DFT results

substrate-free ZrO2 film with a thickness of 6 cation layers, cut parallel to the (111) plane of the polar Pca21 crystal, polar axis ∥ c, per 1×2 cell of 92 Å²: 2 OH⁻ on the positive face, 2 H⁺ on the negative face, 2 Y-for-Zr substitutions, 1 O vacancy, with Y in the surface cation layer at the negative end of the polarization / LDA on r²SCAN+rVV10 geometries (remark: the same calculation in r2SCAN+rVV10 missed its lab check; includes a lasting rearrangement of the host) / ΔE_seg of Y from the middle of the slab (favorable if < 0): -0.975 eV per Y